DFT results

Sr8LuMn15Sb16 (Cm) by r2SCAN+rVV10 => ΔEf -0.67 eV per atom